Calculated properties

r²SCAN+rVV10 gives Li<sub>2</sub>ZnGaAlS<sub>5</sub> (C222, No. 21) a compression modulus of 59 GPa.

DFT-r2SCAN gives Cs4TiO4 (P21/c) a volume per atom of 24.8 Å3/atom.